{"compound": "osmium", "space_group": "No. 194", "system": "freestanding 0.65 nm (0001) film, slab of 3 atomic layers, ordered N adlayer (7.7 atoms/nm²) on the top surface, 300 K, transport along [112̄0]", "method": "r²SCAN", "remark": "not checked against measurements", "G_ball/W [G₀/nm]": 9.35, "Sharvin conductance per unit cross section GSh/A [×10¹⁵ S/m²]": 1.12, "Sharvin conductance per unit area relative to the bulk value": 0.952, "electrical conductivity normalized to the bulk value for the same constant relaxation time": 0.548, "fraction of the adsorbate-free film's ballistic conductance along the same lattice direction": 0.757}